When cubic Hf3N4 (I-43d) (-1.2% uniaxial strain along [111]) is calculated with PET-OMat-S (machine-learned potential), the ΔE vs. the undeformed cell is 1.464 meV per atom and the uniaxial stress σ (positive in tension) is -3.608 GPa.
We ran hybrid DFT (HSE06) on Sc3Cu4 (I4/mmm, No. 139) (under biaxial strain of -1.6% in the (001) plane) and found that its computed band gap Eg is 0.0 eV.
When Y3FeGa5 (P-62m) is calculated with SOGGA, the average DOS within approximately ±0.2 eV of the Fermi level is 0.751 states/eV per atom, the spin polarization ratio near the Fermi energy is -57.47 % and the largest atomic spin magnetic moment is 1.422 Bohr magnetons.
We ran DFT (PBEsol) on Cs4TaNb3N8 (P-4, No. 81) and found that its me* is 0.44 m_0.